First-principles data

Q: What does PBEsol ΔSCF on r2SCAN+rVV10 geometries give for a surface Zn atom (bonded to 3 O; 1.0 Å below the adsorbate-free surface's top heavy atom) beside the adsorbed product of the step Hf(NEtMe)4 → Hf(NEtMe)3* + NEtMe* on bare wurtzite ZnO(10-10) (coverage 0.75 per nm²) (remark: its lab check passed, but had no case like this; the product may have lower forms)?
A: The Zn 2p3/2 CLS relative to the substrate component is 0.63 eV.